- the gas-phase insertion SiH3CH3 + SiH2 → CH3SiH2SiH3: ωB97X-D3(BJ) entropy of activation at 298 K and 1 bar (singlet pathway, from separated reactants) -138.8 J/(mol K), zero-point energy of the singlet transition state relative to the separated reactants 8.9 kJ/mol
- reaction SiCl(CH3)3(g) + SiH4(g) → CH3Si(CH3)2SiH3(g) + HCl(g): ωB97X-D3(BJ) entropy of activation at 298 K and 1 bar (singlet pathway, from separated reactants) -119.8 J/(mol K), zero-point energy of the singlet transition state relative to the separated reactants 0.5 kJ/mol
- oxidative addition IrCl(CO)3(g) + SiH4(g) → IrH(SiH3)Cl(CO)3(g): ωB97X-D3(BJ) entropy of activation at 298 K and 1 bar (singlet pathway, from separated reactants) -133.4 J/(mol K), zero-point energy of the singlet transition state relative to the separated reactants 3.6 kJ/mol
- gas-phase reaction H2O + Si(OCH3)(OSiH3)3 → Si(OH)(OSiH3)3 + CH3OH, second reactant: a molecular model of a methoxy group; surface modeled: silica: ωB97X-D3(BJ) entropy of activation at 298 K and 1 bar (singlet pathway, from separated reactants) -185.6 J/(mol K), zero-point energy of the singlet transition state relative to the separated reactants 10.6 kJ/mol